Computed values

compound	case	theory	remark	C_Q (e²qQ/h) of ¹⁷O [MHz]
reduced-density amorphous InGaZnO4 (ρ = 4.75 g cm⁻³)	O atom (bonded to 2 In, 1 Ga and 1 Zn at 1.92 to 2.44 Å), defect-free, quenched sample 5	r2SCAN with semicore states	such values missed their lab check; a learned potential made the glass	-2.45